| compound | symmetry | functional | electron effective mass for density of states calculations [m_0] | electron effective density of states (Nc) at 300 K [per cm³] | E_CB2 − E_CB1 [eV] | hole eff. mass [m_0] | density of states effective mass of holes [m_0] | hole effective density of states (Nv) at 300 K [per cm³] |
|---|---|---|---|---|---|---|---|---|
| Cs3TlCl6 | No. 14 | r²SCAN+rVV10 | 1.8 | 6.2e+19 | 0.00 | 6.2 | 12 | 1.1e+21 |